DFT results

When the reaction Rh(EtCp)(cod)* → Rh(cyclo[C(CHCH3)CHCHCHCH])(cod)* + H* on Rh(111) precovered with 7.6 O per nm² (1.57 nm² cell, cod: 1,5-cyclooctadiene) is calculated with harmonic transition-state theory on optB88-vdW//rev-vdW-DF2 (remark: the same calculation in rev-vdW-DF2 missed its lab check on clean surfaces' barriers; includes a transfer of charge that depends on the cell, and is probably overstated; the layer has a lower arrangement that the search missed; the layer rearranges into a higher form than its reference, and a lower one may exist; the search may have missed a lower arrangement of the layer; may be too fast, as any rise to the separated fragments isn't counted), the log₁₀ of the forward rate constant kf (s⁻¹) at 200 °C is 1.8, the log₁₀ of the forward rate constant kf (s⁻¹) at 300 °C is 3.6 and the log₁₀ of the forward rate constant kf (s⁻¹) at 400 °C is 4.9.